N_O in low-density a-InGaZnO4 (5.53 g/cm³)
functional: HSE
remark: a learned potential made the glass; not checked against measurements, and a related check on crystals missed; a single hole may be bound too weakly
standard deviation over sites of the effective correlation energy U: 0.72 eV